Simulation summary

Q: What does HSE06 give for AgPt$_2$Ir [Pmmm] (remark: without LO-TO splitting)?
A: The ω$_{max}$(Γ) is 194 cm⁻¹.

Q: What does r2SCAN give for Ba2ScNaO4 [P4/mmm] (remark: doubtful)?
A: The orientationally averaged electronic relative permittivity ε$_r$,∞ is 4.191 and the n$_{avg}$ (long-wavelength limit, mean over directions) is 2.047.

Q: What does PET-OMat-S+D3(BJ) (machine-learned potential) give for CdHg5S4Se2 [P1]?
A: The E$_f$ is -0.26 eV per atom.

Task: estimate the PBEsol+D3 result for BiRb$_2$CsF$_6$ [R3].
Answer: lowest optical-branch frequency at the BZ center (negative for an imaginary mode) 64.74 cm⁻¹

Q: What does LDA give for RhTiZr$_2$ [P4/mmm]?
A: The D(E) averaged from about 0.2 eV below to about 0.2 eV above E$_F$ is 1.298 states/eV per atom and the mean carrier speed at the Fermi energy is 2.704 10⁵ m/s.

Q: What does HSE06 give for TiW$_2$Si$_2$C$_5$ [R3m] (+3% [0001] uniaxial strain)?
A: The volume is 12.0 Å³ per atom.

Q: What does MS1 give for Co$_5$Zr [F-43m]?
A: The E$_f$ is -0.27 eV per atom.

Task: estimate the PBEsol result for Ga3AlBN5 [R3m].
Answer: E$_f$ -0.68 eV per atom